Calculated properties

Compound  Case  Method  Remark  Result
C in place of one Ni atom 4.2 Å below the Al/Ni-terminated NiAl(110) surface  C relaxes off the site  rev-vdW-DF2  this method missed its lab check on pure metals  substitution energy (C taken from gaseous CH4 minus 2 H2, Ni returned to ferromagnetic solid Ni) 4.49 eV
single Ga-for-Ni substitution 0.5 Å under the mixed Ni–Si termination of NiSi(111)  axis convention b < a < c  BEEF-vdW on rescaled rev-vdW-DF2 geometries  the same calculation in rev-vdW-DF2 missed its lab check on pure metals; a host atom moved far off its site  substitution energy (Ga taken from gaseous GaH3 minus 3/2 H2, Ni returned to ferromagnetic solid Ni) -0.89 eV; segregation energy (from the like site 4.0 Å deep, negative if this site is favored) -1.83 eV
Ni-terminated δ-Ni2Si(100) with Al substituted for one Si atom 3.5 Å below the surface  axis convention b < a < c  r2SCAN+rVV10 on rescaled rev-vdW-DF2 geometries  the same calculation in rev-vdW-DF2 missed its lab check on pure metals; the clean slab may be magnetic  substitution energy (Al taken from solid Al, Si returned to solid Si) 0.19 eV
Ti-substituted tetragonal WSi2(112) (Si-terminated, one Si → Ti, site depth 4.4 Å)  -  RPBE on rescaled rev-vdW-DF2 geometries  the same calculation in rev-vdW-DF2 missed its lab check on pure metals  substitution energy (Ti taken from solid Ti, Si returned to solid Si) 0.61 eV
P_Mo defect 1.5 Å beneath the Si-terminated (110) surface of Mo3Si  relaxed P position: off-site  BEEF-vdW on rescaled rev-vdW-DF2 geometries  the same calculation in rev-vdW-DF2 missed its lab check on pure metals  substitution energy (P taken from gaseous PH3 minus 3/2 H2, Mo returned to solid Mo) 0.15 eV; segregation energy (from the like site 4.1 Å deep, negative if this site is favored) -0.71 eV
substitutional P atom in the top layer of Ti(0001)  -  BEEF-vdW on rescaled rev-vdW-DF2 geometries  the same calculation in rev-vdW-DF2 missed its lab check on pure metals; magnetic, but relaxed without spin  substitution energy (P taken from gaseous PH3 minus 3/2 H2, Ti returned to solid Ti) -2.94 eV; segregation energy (from the like site 4.5 Å deep, negative if this site is favored) -0.88 eV
substitutional In at a top-layer Al site of the Al-terminated θ-CuAl2(001) surface  -  BEEF-vdW on rescaled rev-vdW-DF2 geometries  the same calculation in rev-vdW-DF2 missed its lab check on pure metals  substitution energy (In taken from gaseous InH3 minus 3/2 H2, Al returned to solid Al) -2.16 eV; segregation energy (from the like site 4.7 Å deep, negative if this site is favored) -0.88 eV
one Ge atom filling a monovacancy 5.2 Å beneath the Mo(111) surface  -  rev-vdW-DF2  this method missed its lab check on pure metals  substitution energy (Ge taken from solid Ge, Mo returned to solid Mo) 0.42 eV
Al-terminated γ-TiAl(110) with one Ti atom replaced by Sn at a depth of 4.2 Å  indexed on the four-atom unit cell  r2SCAN+rVV10 on rescaled rev-vdW-DF2 geometries  the same calculation in rev-vdW-DF2 missed its lab check on pure metals; the slab may have a lower magnetic state  substitution energy (Sn taken from solid α-Sn, Ti returned to solid Ti) 0.90 eV
substitutional Br at a lattice site 4.5 Å below the stepped Rh(211) surface  -  r2SCAN+rVV10 on rescaled rev-vdW-DF2 geometries  the same calculation in rev-vdW-DF2 missed its lab check on pure metals; the slab may have a lower magnetic state  substitution energy (Br taken from gaseous HBr minus ½ H2, Rh returned to solid Rh) 3.51 eV
single Al-for-Ti substitution 0.2 Å under the mixed Si–Ti termination of Ti5Si3(0001)  -  RPBE on rescaled rev-vdW-DF2 geometries  the same calculation in rev-vdW-DF2 missed its lab check on pure metals  substitution energy (Al taken from solid Al, Ti returned to solid Ti) 0.21 eV
Cl_Nb defect 1.2 Å beneath the Si-terminated (10-12) surface of NbSi2  relaxed Cl position: off-site  RPBE on rescaled rev-vdW-DF2 geometries  the same calculation in rev-vdW-DF2 missed its lab check on pure metals; a host atom moved far off its site; metastable, as the impurity lies lower away from the site  substitution energy (Cl taken from gaseous HCl minus ½ H2, Nb returned to solid Nb) 2.21 eV; segregation energy (from the like site 4.1 Å deep, negative if this site is favored) -3.90 eV
Zn in place of one W atom in the top plane of the W(110) surface  -  r2SCAN+rVV10 on rescaled rev-vdW-DF2 geometries  the same calculation in rev-vdW-DF2 missed its lab check on pure metals  substitution energy (Zn taken from solid Zn, W returned to solid W) -0.14 eV; segregation energy (from the like site 4.4 Å deep, negative if this site is favored) -1.33 eV
single Cl_Si defect 6.1 Å beneath the Si-terminated CoSi2(111) surface  -  RPBE on rescaled rev-vdW-DF2 geometries  the same calculation in rev-vdW-DF2 missed its lab check on pure metals; the thin clean slab is slightly more stable with its upper planes slid  substitution energy (Cl taken from gaseous HCl minus ½ H2, Si returned to solid Si) 3.62 eV
B in place of one Mo atom 0.1 Å below the Mo/Si-terminated tetragonal MoSi2(110) surface  B relaxes off the site  r2SCAN+rVV10 on rescaled rev-vdW-DF2 geometries  the same calculation in rev-vdW-DF2 missed its lab check on pure metals  substitution energy (B taken from gaseous BH3 minus 3/2 H2, Mo returned to solid Mo) 1.65 eV
single Mo-for-Al substitution 4.9 Å under the mixed Al–Sc termination of Al3Sc(111)  -  BEEF-vdW on rescaled rev-vdW-DF2 geometries  the same calculation in rev-vdW-DF2 missed its lab check on pure metals  substitution energy (Mo taken from solid Mo, Al returned to solid Al) 1.00 eV